Calculated properties

* Y4Al2O (I4/mmm): GGA-PBEsol ΔEf -1.06 eV/atom
* Pt2GeSn (Pmmn): optB88-vdW ΔEf -0.38 eV/atom
* K5CuSb2 (R-3m): HSE06 hybrid DFT theoretical direct band gap 1.676 eV
* Nb5Ir4Rh (P4/mmm): GGA-PBEsol theoretical Eg 0.00 eV